Calculated properties

reaction Rh(CH2CHCHCH2)(Cp)* + O* → Rh(CH2CHCHCH)(Cp)* + OH* on Rh(100) by harmonic transition-state theory on optB88-vdW//rev-vdW-DF2 (remark: the same calculation in rev-vdW-DF2 missed its lab check on barriers; an adsorbate's ring lies on the surface, and has nearly left its metal) → log10 of the site-normalized forward rate constant in s⁻¹ at unit coverages, 200 °C -0.3, log10 of the site-normalized forward rate constant in s⁻¹ at unit coverages, 300 °C 1.7, log10 of the site-normalized forward rate constant in s⁻¹ at unit coverages, 400 °C 3.2, log10 of the reverse rate constant in s⁻¹ at 300 °C, per site at unit coverages -0.8
adsorbed NH3 → adsorbed NH2 + adsorbed H on Ru(10-15) bearing 2.4 Me-amd ligands per nm², 1.69 nm² cell, Me-amd: N,N'-dimethylacetamidinate by harmonic transition-state theory on rev-vdW-DF2 (remark: this method missed its lab check on clean surfaces' barriers) → log10 of the forward rate constant in s⁻¹ at 200 °C 3.4, log10 of the forward rate constant in s⁻¹ at 300 °C 5.1, log10 of the forward rate constant in s⁻¹ at 400 °C 6.3, log10 of the reverse rate constant in s⁻¹ at 300 °C, per site at unit coverages 0.0
reaction Al(EtCp)Cl2* → Al(EtCp)Cl* + Cl* on Al/Ru-terminated RuAl(110) by harmonic transition-state theory on optB88-vdW//rev-vdW-DF2 (remark: the same calculation in rev-vdW-DF2 missed its lab check on barriers; an adsorbate's ring lies on the surface, and has nearly left its metal) → log10 of the forward rate constant in s⁻¹ at 200 °C 8.2, log10 of the forward rate constant in s⁻¹ at 300 °C 9.0, log10 of the forward rate constant in s⁻¹ at 400 °C 9.6, log10 of the reverse rate constant in s⁻¹ at 300 °C, per site at unit coverages 10.2
decomposition of surface-bound CCHCH2CHCCHCH2CO to surface-bound CCHCH2CHCCHCHCO and hydrogen adatom on Pt(111) by harmonic transition-state theory on optB88-vdW//rev-vdW-DF2 (remark: the same calculation in rev-vdW-DF2 missed its lab check on barriers) → log10 of the forward rate constant in s⁻¹ at 200 °C 4.2, log10 of the forward rate constant in s⁻¹ at 300 °C 5.7, log10 of the forward rate constant in s⁻¹ at 400 °C 6.8, log10 of the reverse rate constant in s⁻¹ at 300 °C, per site at unit coverages 3.9
reaction NH2(a) + O(a) → NH(a) + OH(a) on Sc/Si-terminated (010) ScSi (axis setting c < a < b) by harmonic transition-state theory on r2SCAN+rVV10//rev-vdW-DF2 (remark: the same calculation in rev-vdW-DF2 missed its lab check on barriers) → log10 of the site-normalized forward rate constant in s⁻¹ at unit coverages, 200 °C 1.4, log10 of the site-normalized forward rate constant in s⁻¹ at unit coverages, 300 °C 3.4, log10 of the site-normalized forward rate constant in s⁻¹ at unit coverages, 400 °C 4.8, log10 of the reverse rate constant in s⁻¹ at 300 °C, per site at unit coverages 9.4
surface reaction SiH2I2_ad → SiH2I_ad + I_ad on Si-terminated NbSi2(10-12) in the presence of 6.5 coadsorbed Br per nm², 1.53 nm² surface supercell by harmonic transition-state theory on r2SCAN+rVV10//rev-vdW-DF2 (remark: the same calculation in rev-vdW-DF2 missed its lab check on clean surfaces' barriers; the surface itself rearranges; the layer rearranges into a higher form than its reference, and a lower one may exist; the barrier may be too low, as DFT didn't follow the whole path) → log10 of the forward rate constant in s⁻¹ at 200 °C -7.1, log10 of the forward rate constant in s⁻¹ at 300 °C -3.8, log10 of the forward rate constant in s⁻¹ at 400 °C -1.4, log10 of the reverse rate constant in s⁻¹ at 300 °C, per site at unit coverages 1.0, log10(reaction probability per collision from the gas) at 300 °C, site blocking by the layer ignored -16.9
CH3CNCH* dissociation to CH2CNCH* + H* on the CoSi2(110) surface exposing both Co and Si by harmonic transition-state theory on RPBE//rev-vdW-DF2 → log10 of the forward rate constant in s⁻¹ at 200 °C 4.2, log10 of the forward rate constant in s⁻¹ at 300 °C 5.7, log10 of the forward rate constant in s⁻¹ at 400 °C 6.7, log10 of the reverse rate constant in s⁻¹ at 300 °C, per site at unit coverages 9.8
the reaction CH2C(O)CCHC* → CHC(O)CCHC* + H* on Ir(100) by harmonic transition-state theory on RPBE//rev-vdW-DF2 → log10 of the forward rate constant in s⁻¹ at 200 °C 12.3, log10 of the forward rate constant in s⁻¹ at 300 °C 12.6, log10 of the forward rate constant in s⁻¹ at 400 °C 12.8, log10 of the reverse rate constant in s⁻¹ at 300 °C, per site at unit coverages 6.6